| formula | case | functional | Bader charge of O (ground state) [e] | Bader charge of O (with the core hole, counting its charge) [e] |
|---|---|---|---|---|
| hydroxylated monoclinic HfO2(-111), with 2.3 terminal OH and 2.3 bridging OH per nm² | surface O atom (bonded to 3 Hf, and to N of the adsorbate; 1.2 Å below the adsorbate-free surface's top heavy atom) beside intact adsorbed NH, coverage 0.76 per nm² | r2SCAN on r2SCAN+rVV10 geometries | -0.95 | -0.57 |